Calculated properties

rhombohedral Si5Sn in R32, rhombohedral by PET-MAD-S 1.6 (machine-learned potential) => formation energy 0.64 eV per atom
Zr3Mo3C2N4 in P3m1 by PBE => formation energy -0.65 eV per atom